Simulation summary

Na4MnO4 [P-1], double counting: following, bands: pbesol, kelvin: 600
functional: PBEsol+DMFT at 600 K, paramagnetic
gap of the paramagnet by DMFT: 0.6 eV
paramagnet's largest lasting local moment along one axis by DMFT: 2.88 μB
largest instantaneous local moment along one axis by DMFT: 3.09 μB

NiMoCl6 [R-3], double counting: following, kelvin: 600
functional: PBEsol+DMFT at 600 K, paramagnetic
gap of the paramagnet by DMFT: 0.0 eV
paramagnet's largest lasting local moment along one axis by DMFT: 1.90 μB
largest instantaneous local moment along one axis by DMFT: 2.34 μB

AlV(BO3)2 [R-3], double counting: following, bands: r2scan, kelvin: 600
functional: r2SCAN+DMFT at 600 K, paramagnetic
gap of the paramagnet by DMFT: 1.7 eV
paramagnet's largest lasting local moment along one axis by DMFT: 1.99 μB
largest instantaneous local moment along one axis by DMFT: 2.15 μB

MgV2Se3 [P63/mcm], double counting: following, bands: r2scan, kelvin: 600
functional: r2SCAN+DMFT at 600 K, paramagnetic
gap of the paramagnet by DMFT: 1.6 eV
paramagnet's largest lasting local moment along one axis by DMFT: 2.92 μB
largest instantaneous local moment along one axis by DMFT: 3.04 μB